Simulation summary

## bare Pd(111), surface Pd atom (bonded to 9 Pd, and to F of the adsorbate; level with the adsorbate-free surface's top heavy atom; one of 6 alike) beside reacted F2 (split into 2 × F (on Pd)), coverage 0.95 per nm²
r²SCAN+rVV10 results
remark: other products may be lower
shortest bond length Pd-Pd: 2.69 Å
longest bond length Pd-Pd: 2.90 Å
bond length Pd-F (to the adsorbate): 2.24 Å